Calculated properties

With HSE, we obtain for Li5H4F [#166] (remark: doubtful: it includes the strain energy of another functional's geometry) an enthalpy of formation of -0.97 eV/atom.